DFT results

r²SCAN gives amorphous Sb32Ga28Te40 (remark: a learned potential made the glass) an ε(0) of 29.265.

r²SCAN gives amorphous 79.4Ta₂O₅-7.5Ga₂O₃-13.1ZrO₂ (mol%) (remark: a learned potential made the glass) an ε(0) of 18.232.

r²SCAN gives amorphous 95Al₂O₃·5La₂O₃ (remark: a learned potential made the glass) an ε(0) of 9.292.

r²SCAN gives amorphous Sb34In11Te55 (remark: a learned potential made the glass) an ε(0) of 41.561.

r²SCAN predicts that amorphous 68.8HfO₂-23.7SiO₂-7.5Al₂O₃ (mol%) (remark: a learned potential made the glass) has an ε(0) of 14.024.

r²SCAN gives a-Al₀.₅₅Y₀.₂₄Si₀.₂₁O₀.₇₃₇N₀.₅₇₉ (remark: a learned potential made the glass) an ε(0) of 11.548.

r²SCAN predicts that amorphous 82.4HfO₂-17.6Al₂O₃ (mol%) (remark: a learned potential made the glass) has an ε(0) of 16.847.

r²SCAN predicts that amorphous 90.1TiO₂-9.9Al₂O₃ (mol%) (remark: a learned potential made the glass) has an ε(0) of 25.212.